Within PET-MAD-S 1.6 (machine-learned potential), the (010) surface of CaMg5Se6 (C2/m) (17.6 Å film) is found to have a surface energy γ of 0.93 J/m^2.
Within MS-PBEl, the (001) facet of Li2SnF6 (P4_2/mnm) (film thickness 18.4 Å) (remark: doubtful: it includes the strain energy of another functional's geometry) is found to have a surface energy γ of 0.18 J/m^2.
The (010) surface of AgZnGaTe3 (Cm) (10.8 Å film) was studied in MACE-MPA-0+D3(BJ) (machine-learned potential), where its surface energy γ equals 0.40 J/m^2.
Within DFT-HSE06, the (11-20) surface of BaAgZn2 (R3m) (11.2 Å film) (remark: doubtful: it includes the strain energy of another functional's geometry) is found to have a surface energy γ of 0.65 J/m^2.
The (001) facet of Pd4Au3 (Immm) (film thickness 9.9 Å) was studied in PET-MAD-S 1.6 (machine-learned potential), where its surface energy γ equals 1.63 J/m^2.
Within DFT-r2SCAN, the (010) facet of RbVCl6 (C2/m) (film thickness 10.3 Å) is found to have a surface energy γ of 0.06 J/m^2.
The (010) facet of MgCd4Se2Te3 (Cm) (film thickness 6.7 Å) was studied in DFT-HSE06, where its surface energy γ equals 0.30 J/m^2.
The (001) facet of Au4Cu4Sn (I4/m) (film thickness 8.7 Å) was studied in DFT-r2SCAN (remark: doubtful: it includes the strain energy of another functional's geometry), where its surface energy γ equals 0.91 J/m^2.
Within DFT-HSE06, the (100) facet of In2SeS (P2/m) (film thickness 9.3 Å) (remark: doubtful: it includes the strain energy of another functional's geometry) is found to have a surface energy γ of 0.46 J/m^2.
The (100) surface of WMo10 (C2/m) (14.3 Å film) was studied in DFT-PBEsol, where its surface energy γ equals 3.38 J/m^2.
The (0001) facet of TiRh3 (P6_3/mmc) (film thickness 10.8 Å) was studied in rev-vdW-DF2 (remark: doubtful: it includes the strain energy of another functional's geometry), where its surface energy γ equals 2.42 J/m^2.
Within DFT-r2SCAN, the (100) facet of BaMgAl2Si (Imm2) (film thickness 9.0 Å) is found to have a surface energy γ of 0.73 J/m^2.
The (110) facet of Ti5Ni3 (P4/mmm) (film thickness 4.2 Å) was studied in SevenNet-0 (machine-learned potential), where its surface energy γ equals 1.59 J/m^2.
Within DFT-r2SCAN, the (001) facet of Au5Zn2 (C2/c) (film thickness 3.7 Å) is found to have a surface energy γ of 0.98 J/m^2.
The (11-20) facet of CsZnAs (P-6m2) (film thickness 6.3 Å) was studied in PET-OMat-S (machine-learned potential), where its surface energy γ equals 0.24 J/m^2.
Within DFT-r2SCAN, the (010) facet of Ti4Fe2As3 (Amm2) (film thickness 5.5 Å) (remark: doubtful) is found to have a surface energy γ of 1.80 J/m^2.